First-principles data

C20H16FeN6O10 in P-1 by r2SCAN+rVV10 => V_zz(Fe) 17.9 ×10²¹ V/m², asymmetry parameter η of the Fe EFG tensor 0.18
MgAg6Al in P-6m2 by r2SCAN => bare Drude plasma energy 7.19 eV, minimum principal-axis bare plasma energy ħω_p,min 6.64 eV, ħω of the lowest plasmon 7.71 eV, plasmonic figure of merit −ε′/ε″ at 633 nm 2.8, solar absorptance of an opaque sample 16 %, visible light transmittance of a 10 nm film 40 %
YNb2O5N in P1 by r2SCAN => E_form -2.90 eV/atom
NiMn2Se4 in C2/m by r2SCAN (remark: metallic, and in good metals electrons carry most of the heat) => bulk-to-shear modulus ratio 2.16, speed of longitudinal sound waves 4.20 km s⁻¹, transverse speed of sound 2.25 km s⁻¹, average sound velocity 2.51 km s⁻¹, Debye temperature T_D 280 K, κ_min 0.68 W m-1 K-1
Ra2PmRuO6 in Fm-3m by r2SCAN => E_form -2.62 eV/atom
Sr3(SeO3)2I2 in C2 by r2SCAN => effective electron mass in the a direction 1.8 m_e, electron effective mass along b 3.1 m_e, effective electron mass along c* 4.4 m_e
Ca11Sb10 in I4/mmm by r2SCAN+rVV10 => density of electronic states at ε_F 0.25 per eV per atom
Y2PtSi in Amm2 by r2SCAN => C44 37.9 GPa, C55 58.0 GPa, C66 61.2 GPa
Rb2SnBrCl5 in I4mm by r2SCAN+rVV10 => E_form -1.76 eV/atom
Cs3Na3CdBr8 in R-3m by r2SCAN+rVV10 => electron DOS mass m_de 0.47 m_e, conduction band effective density of states N_c at room temperature 8.1e+18 per cm³, energy distance from the lowest conduction band to the next 1.11 eV, valence-band hole effective mass 5.0 m_e, density-of-states mass m_d* for holes 9.4 m_e, valence band effective density of states N_v at room temperature 7.2e+20 per cm³
La3PdPt2Sn3 in P-62m by r2SCAN => Re(ε) at 633 nm -2.5, imaginary part of the dielectric function at 633 nm 21
Cs2NaAsCl6 in Fm-3m by r2SCAN+rVV10 => energy separation between the two highest valence bands 0.70 eV
La6SbAs2S3 in C2/m by r2SCAN+rVV10 => imaginary part of the dielectric constant due to interband transitions at 3 eV 6.1, imaginary part of the dielectric constant due to interband transitions at 5 eV 6.7
Y6PTe3S2 in C2/m by r2SCAN+rVV10 => nearest-neighbour Y–P distance 2.73 Å, nearest-neighbour Y–S distance 2.77 Å, nearest-neighbour Y–Te distance 3.11 Å
BiMnSe2 in R-3m by r2SCAN+rVV10 => Re(ε) at 633 nm 1.3, imaginary part of the dielectric function at 633 nm 11
Sr3CrV2O9 in P-3m1 by r2SCAN+U => optical reflectivity R at 450 nm 22 %, optical reflectivity R at 550 nm 35 %, optical reflectivity R at 633 nm 22 %, optical reflectivity R at 650 nm 21 %
CrVO3 in R3c by r2SCAN+U => energy offset ΔE to the next same-spin valence band 0.00 eV
AgBiGe2S6 in C2/c by r2SCAN => m_e* 0.53 m_e
BiSc6S4 in Cmcm by r2SCAN => density of electronic states at ε_F 0.52 per eV per atom
Ti2Rh2In in P4/mbm by r2SCAN => cell volume per atom 16.3 A^3/atom
Hf6GaSn in Pm-3 by r2SCAN => Hf atomic magnetic moment μ(Hf) 0.05 Bohr magnetons
Mg4TiIn5 in P4/mmm by r2SCAN => density of electronic states at ε_F 0.45 per eV per atom
Li3YBr6 in C2 by HSE06 => theoretical direct band gap 5.40 eV, theoretical E_gap with SO coupling 5.16 eV, theoretical direct band gap with SOC 5.35 eV
PbCr4S8 in C2/m by r2SCAN => theoretical band gap of the insulating spin channel 1.40 eV
Ag5Br2F5 in P-1 by r2SCAN => cell volume per atom 17.6 A^3/atom
C4H9Cl3Sn in P21/m by r2SCAN+rVV10 => E_hull 38 meV per atom, atomisation energy per atom 3.90 eV/atom, volumetric mass density 2.16 g cm⁻³, formation energy E_f calculated with spin–orbit coupling (SOC) -0.413 eV/atom
Ca2Au4Zn3Ga in P-4m2 by r2SCAN => nearest-neighbour Au–Zn distance 2.49 Å, nearest-neighbour Au–Ga distance 2.59 Å, nearest-neighbour Ca–Zn distance 3.35 Å
Lu5Mg24 in I-43m by r2SCAN => d_NN(Mg–Mg) 2.84 Å, nearest-neighbour Lu–Mg distance 3.19 Å
PdCr2Ta4Se12 in C2/m by r2SCAN+rVV10 => Pd 4d contribution to N(E_F) in states per eV per Pd atom 0.076, Cr 3d contribution to N(E_F) in states per eV per Cr atom 0.35, Ta 5d contribution to N(E_F) in states per eV per Ta atom 0.67, Se 4p contribution to N(E_F) in states per eV per Se atom 0.086
V4Mn5Si in P4/mmm by r2SCAN (remark: metallic, and in good metals electrons carry most of the heat) => bulk-to-shear modulus ratio 1.13, speed of longitudinal sound waves 5.82 km s⁻¹, transverse speed of sound 3.70 km s⁻¹, average sound velocity 4.07 km s⁻¹, Debye temperature T_D 515 K, κ_min 1.3 W m-1 K-1
selenium in P3221 by r2SCAN+rVV10 => m_e* 0.48 m_e
Ti2Pd2Cu3 in C2/m by r2SCAN => density of electronic states at ε_F 0.52 per eV per atom